DFT results

OFR2 predicts that a neutral Pb antisite on the Se site (site 2 of 2) in ordered PbS0.625Se0.375 (space group P-1) (32-atom cell, from the pure elements) (remark: doubtful: it includes the strain energy of another functional's geometry) has a defect formation energy of 2.91 eV.

rev-vdW-DF2 predicts that a neutral Hf vacancy in HfRhPdSn (space group F-43m) (32-atom cell, from the pure elements) (remark: doubtful: it includes the strain energy of another functional's geometry) has a defect formation energy of 1.79 eV.